Calculated properties

PBEsol+DMFT gives Hf2CoN2 (Fmmm) a theoretical band-gap energy of 0.00 eV.